{"compound": "tetragonal Ti₃Nb₂C₂N₃(110) surface", "space_group": "I4/mmm, tetragonal", "system": "8.6 Å film", "method": "HSE", "remark": "doubtful: it includes the strain energy of another functional's geometry", "specific surface energy [J/m2]": 1.46}
{"compound": "orthorhombic WAg(110) surface", "space_group": "Cmme, orthorhombic", "system": "10.3 Å film", "method": "HSE", "average DOS within approximately ±0.2 eV of the Fermi level [states/eV per atom]": 0.423}
{"compound": "orthorhombic Pt₄SeS₃O₁₆", "space_group": "Imm2, orthorhombic", "method": "mBEEF", "remark": "doubtful: it includes the strain energy of another functional's geometry", "E_f [eV atom⁻¹]": -0.70}
{"compound": "monoclinic ZrTiSe₂Te₂", "space_group": "P2/m, monoclinic", "system": "ultrathin sheet, 2 layers", "method": "r2SCAN+D3(BJ)", "work function [eV]": 5.15}
{"compound": "auricupride (AuCu₃)", "method": "BEEF-vdW", "average DOS within approximately ±0.4 eV of the Fermi level [states/eV per atom]": 0.294}
{"compound": "rock-salt SnSe", "space_group": "Fm-3m, cubic", "system": "substitutional B impurity at the Sn site, 1 in 16", "method": "r²SCAN", "remark": "doubtful", "substitutional energy [eV]": 1.87}
{"compound": "trigonal Ta₃MoGa₂C₂(11-20) surface", "space_group": "P3m1, trigonal", "system": "6.2 Å film", "method": "HISS+SOC", "remark": "doubtful: it includes the strain energy of another functional's geometry", "specific surface energy [J/m2]": 2.76}
{"compound": "orthorhombic HfIrCoIn", "space_group": "Imm2, orthorhombic", "method": "HISS", "computed Eg [eV]": 0.00}
{"compound": "monoclinic Hf₅ZrC₄N₂", "space_group": "C2/m, monoclinic", "method": "SevenNet-l3i5 (machine-learned potential)", "cell volume per atom [Å³/atom]": 12.4}
{"compound": "rhombohedral Hf₃ZrCN₂(11-20) surface", "space_group": "R3m, rhombohedral", "system": "4.8 Å film", "method": "DFT-LDA", "work function [eV]": 3.13}
{"compound": "cubic Au₁₂Ge", "space_group": "Im-3, cubic", "system": "substitutional Pd impurity at the Au site, 1 in 24", "method": "MS-B86bl", "remark": "doubtful: it includes the strain energy of another functional's geometry", "substitutional energy [eV]": -0.45}
{"compound": "ThPbBr6", "space_group": "P-31c", "method": "MACE-MPA-0 (machine-learned potential)", "polycrystalline shear modulus in the Voigt-Reuss-Hill approximation [GPa]": 7.18, "Young's modulus (Voigt–Reuss–Hill average) [GPa]": 18.17, "elastic modulus C11 [GPa]": 19.62, "elastic modulus C12 [GPa]": 6.28, "elastic modulus C13 [GPa]": 10.20, "elastic modulus C33 [GPa]": 25.78}
{"compound": "rhombohedral Y₄Ag₂ZnAl(10-10) surface", "space_group": "R-3m, rhombohedral", "system": "7.3 Å film", "method": "HSE", "average DOS within approximately ±0.2 eV of the Fermi level [states/eV per atom]": 0.714}
{"compound": "Co3NiCu4", "space_group": "P3m1", "method": "rMS-RPBEl", "average DOS within approximately ±0.4 eV of the Fermi level [states/eV per atom]": 0.706, "spin polarization ratio near the Fermi energy [%]": -54.58, "largest local magnetic moment (spin contribution) [Bohr magnetons]": 1.844}
{"compound": "monoclinic In₂Ga₃Al₂N₇", "space_group": "Cm, monoclinic", "system": "neutral N-site vacancy (next to 2 Al, 1 Ga and 1 In), 42-atom cell", "method": "optB86b-vdW", "computed max. energy gap near EF [eV]": 1.753, "computed ε(lowest unoccupied) − ε(highest occupied) [eV]": 0.000}
{"compound": "rhombohedral Co₂Pd₂Ni(11-20) surface", "space_group": "R3m, rhombohedral", "system": "3.9 Å film", "method": "EAM (force field)", "specific surface energy [J/m2]": 1.95}